1. SrMg2Sb2O8 in No. 148, biaxially strained by +0.75% in the (0001) plane: PET-MAD-S 1.6 (machine-learned potential) elastic strain energy 0.939 meV atom⁻¹, average in-plane stress (σxx + σyy)/2 (tensile > 0) 1.492 GPa
2. C9H11NO3 in No. 1: G0W0+BSE Eb^exc of the direct-exciton ground state 1.722 eV, lowest bright exciton energy 4.567 eV, n at 589 nm including e–h interaction 1.715